r2SCAN run on SnInAu (space group F-43m), indium-site zinc (ZnIn), 1-in-8 replacement finished: substitution energy E_sub = 0.11 eV
SevenNet-l3i5+D3(BJ) (machine-learned potential) run on gamma-GaSe (space group R3m), gallium-site zirconium (ZrGa) (site 1 of 2), 1-in-14 replacement finished: substitution energy E_sub = -0.09 eV
AM05 run on BiIn2Ni2 (space group P3m1), bismuth-site lead (PbBi), 1-in-6 replacement (remark: doubtful: it includes the strain energy of another functional's geometry) finished: substitution energy E_sub = -0.04 eV
r2SCAN run on AlCu4Ca2Ge3 (space group C222), copper-site cobalt (CoCu) (site 2 of 3), 1-in-12 replacement finished: substitution energy E_sub = 0.09 eV
r2SCAN run on HgTeO3 (space group P-1), mercury-site cadmium (CdHg) (5-fold site), 1-in-8 replacement (remark: doubtful: the cell isn't fully relaxed) finished: substitution energy E_sub = -2.01 eV
r2SCAN+SOC run on Au7Ag2 (space group P-31m), Cd substituting for Au (next to 6 Ag and 6 Au), 1 in 21 (remark: doubtful: it includes the strain energy of another functional's geometry) finished: substitution energy E_sub = -0.17 eV
PBEsol run on Pd7Mo (space group Fmmm), palladium-site zinc (ZnPd) (next to 2 Mo and 10 Pd), 1-in-28 replacement (remark: doubtful: it relaxed to a cell whose proportions differ from the given one's by over 8%) finished: substitution energy E_sub = -0.51 eV
MS2 run on MgSe (space group P42/mnm), selenium-site arsenic (AsSe), 1-in-16 replacement (remark: doubtful: it includes the strain energy of another functional's geometry) finished: substitution energy E_sub = 2.89 eV
r2SCAN run on ilmenite TiNiO3 (space group R-3), oxygen-site fluorine (FO), 1-in-24 replacement (remark: not the ground state) finished: substitution energy E_sub = 0.16 eV
r2SCAN run on CdZn5S3Se3 (space group Cm), B substituting for Zn (site 3 of 5), 1 in 15 (remark: doubtful) finished: substitution energy E_sub = 3.73 eV
optB86b-vdW run on Al2V3C (space group P4132), carbon-site boron (B(C)), 1-in-4 replacement (remark: doubtful: it includes the strain energy of another functional's geometry) finished: substitution energy E_sub = 0.58 eV
LDA run on CeNiAs (space group P-6m2), Sb substituting for As, 1 in 8 (remark: doubtful) finished: substitution energy E_sub = 1.01 eV
LDA run on HgAg4Ge2S7 (space group Cc), germanium-site gallium (GaGe) (site 1 of 2), 1-in-4 replacement finished: substitution energy E_sub = -0.25 eV
r2SCAN+rVV10 run on Y2Co12P7 (space group P-6), Sc substituting for Y (15-fold site), 1 in 4 (remark: doubtful: it includes the strain energy of another functional's geometry) finished: substitution energy E_sub = -0.08 eV
PBEsol run on InCu4 (space group C2/c), indium-site magnesium (MgIn), 1-in-6 replacement finished: substitution energy E_sub = -0.17 eV
r2SCAN run on Zn2Hg2MgSe5 (space group I-4m2), magnesium-site cadmium (CdMg), 1-in-5 replacement finished: substitution energy E_sub = 1.41 eV
PBEsol run on MnW2Ti (space group F-43m), manganese-site iron (FeMn), 1-in-8 replacement finished: substitution energy E_sub = 0.07 eV
r2SCAN+rVV10+SOC run on Al6Cu2NiPt (space group P3m1), aluminum-site gallium (GaAl) (site 6 of 6), 1-in-24 replacement (remark: doubtful: it includes the strain energy of another functional's geometry) finished: substitution energy E_sub = 0.36 eV
r2SCAN+D3(BJ)-ATM run on scheelite-type MoCaO4 (space group I41/a), molybdenum-site vanadium, 1-in-8 replacement finished: substitution energy E_sub = 1.38 eV
MS-PBEl run on B20 CoSi, cobalt-site niobium (NbCo), 1-in-16 replacement (remark: doubtful: it includes the strain energy of another functional's geometry) finished: substitution energy E_sub = 2.74 eV
r2SCAN run on AlIn5P2As4 (space group P3m1), phosphorus-site tellurium (TeP) (next to 3 Al and 1 In), 1-in-8 replacement (remark: doubtful) finished: substitution energy E_sub = 0.45 eV
r2SCAN+rVV10 run on AgNi2Te3 (space group P-3m1), tellurium-site sulfur (STe), 1-in-18 replacement (remark: doubtful: it includes the strain energy of another functional's geometry) finished: substitution energy E_sub = -0.50 eV
r2SCAN run on Cu7Cr (space group Fm-3m), chromium-site manganese (MnCr), 1-in-4 replacement finished: substitution energy E_sub = -0.57 eV
optB86b-vdW run on Hf2TiPd4As4 (space group P1), Sc substituting for Hf (15-fold site), 1 in 6 (remark: doubtful: it includes the strain energy of another functional's geometry) finished: substitution energy E_sub = -0.56 eV